compound & case & method & remark & TS energy vs. gas-phase reactant [eV] \\
\hline
C–O cleavage step CO(a) → C(a) + O(a) on the Ru(101̄5) facet precovered by CO at a surface density of 8.9 per nm² & in-plane cell area 1.35 nm² & r2SCAN+rVV10//rev-vdW-DF2 & the same calculation in rev-vdW-DF2 missed its lab check on clean surfaces' barriers; the layer rearranges into a higher form than its reference, and a lower one may exist; the search may have missed a lower arrangement of the layer; any barrier to entering the layer is left out & -0.84 \\
bond-breaking step that turns adsorbed AlFI₂ into adsorbed AlI₂ plus fluorine adatom on Al/Ni-terminated NiAl(110) & - & optB88-vdW//rev-vdW-DF2 & the same calculation in rev-vdW-DF2 missed its lab check & -1.39 \\
the reaction C2H6* → 2 CH3* on Si-terminated tetragonal WSi2(112) & - & RPBE//rev-vdW-DF2 & - & 2.15 \\
the reaction CH3OH* → CH3O* + H* on Mo(110) precovered with 6.2 Br per nm² & 1.12 nm² cell & r2SCAN+rVV10//rev-vdW-DF2 & the same calculation in rev-vdW-DF2 missed its lab check on clean surfaces' barriers; any barrier to entering the layer is left out & -0.47 \\
the reaction SiCl3I* → SiCl2I* + Cl* on Si-terminated C54-TiSi2(111) & - & RPBE//rev-vdW-DF2 & - & 1.05 \\
the reaction SiHCl3* → SiCl3* + H* on Si-terminated Mo3Si(110) & - & RPBE//rev-vdW-DF2 & the saddle is mainly another motion than the bond's breaking & 0.29 \\
AlH₂F* -> AlHF* + H* on γ-TiAl(110) with Al termination & - & RPBE//rev-vdW-DF2 & - & -1.39 \\
reaction O2* → 2 O* on Ir(111) precovered with 1.2 (MeCp) per nm² & in-plane cell area 1.61 nm² & RPBE//rev-vdW-DF2 & any barrier to entering the layer is left out & -0.82 \\
the reaction Al(CH3CH(CH2)CH3)2Cl* → Al(CH3CH(CH2)CH3)Cl* + CH3CH(CH2)CH3* on Al-terminated Al3Ta(110) & - & RPBE//rev-vdW-DF2 & - & -0.21 \\
the reaction Mo(N(CH3)2)4* → Mo(N(CH3)2)3* + N(CH3)2* on Si-terminated tetragonal MoSi2(112) precovered with 3.6 N(CH3)2 per nm² & 1.65 nm² cell & RPBE//rev-vdW-DF2 & DFT didn't follow the whole path & 7.11 \\
the reaction SiCl3CH3* → SiCl2CH3* + Cl* on Co/Si-terminated CoSi(100) & - & optB88-vdW//rev-vdW-DF2 & the same calculation in rev-vdW-DF2 missed its lab check; DFT didn't follow the whole path & -0.41 \\
the reaction SiI3N(C(CH3)(NCH3))(CH3)* → SiI2N(C(CH3)(NCH3))(CH3)* + I* on Si-terminated IrSi(011) (axes b < a < c) & - & RPBE//rev-vdW-DF2 & - & 0.46 \\
the reaction Ni(iPr-amd)2* → Ni(CH3CH(CH3)NC(CH2)NCH(CH3)CH3)(iPr-amd)* + H* on Ni/Si-terminated NiSi(111) precovered with 2.6 H per nm² & 1.54 nm² cell, iPr-amd: N,N'-diisopropylacetamidinate & RPBE//rev-vdW-DF2 & the layer rearranges into a higher form than its reference, and a lower one may exist & 1.76 \\
SiCl₃N(C(CH₃)(NCH₃))(CH₃)_ad → SiCl₂N(C(CH₃)(NCH₃))(CH₃)_ad + Cl_ad at the silicon-terminated (011) surface of MnP-structured RhSi (b < a < c) & - & optB88-vdW//rev-vdW-DF2 & the same calculation in rev-vdW-DF2 missed its lab check; the saddle is mainly another motion than the bond's breaking & -1.01 \\
dissociation of adsorbed RuO₄ into RuO₃* and O* on Al-terminated RuAl(100) & - & rev-vdW-DF2 & this method missed its lab check; the barrier may be too low, as DFT didn't follow the whole path & -7.13 \\
Al(Me-amd)Cl₂* → AlCl₂* + Me-amd* on Al/Sc-terminated Al₃Sc(111) & Me-amd: N,N'-dimethylacetamidinate & rev-vdW-DF2 & this method missed its lab check & -1.11 \\